Calculated properties

Zr3V [Fm-3m] by SevenNet-0 (machine-learned potential) (remark: doubtful: the cell and its end members may not have kept one structure) -> mixing enthalpy (reference states: V and Zr, both in space group Im-3m) 189.5 meV/atom